Computed values

r²SCAN predicts that La2CdGa2 (P4/mbm) has an atomic volume of 26.3 Å³ per atom. r²SCAN+D4 gives lanthanum hydroxide (La(OH)3) (P1) an atomic volume of 10.3 Å³ per atom. PBE gives KAlSiS4 (I-4) an atomic volume of 25.8 Å³ per atom. r²SCAN+rVV10 gives Y2FeBr2 (P-3m1) (no spin) an atomic volume of 25.5 Å³ per atom.